First-principles data

When Cd2BeO3 (space group Cmc21) is calculated with DFT-r2SCAN (remark: signs depend on the cell's orientation), the piezoelectric charge constant (d15) is 9.5 pC/N, the piezoelectric charge constant (d24) is 6.2 pC/N, the piezoelectric charge constant (d31) is 7.3 pC/N, the piezoelectric charge constant (d32) is 15.0 pC/N and the piezoelectric charge constant (d33) is -25.0 pC/N.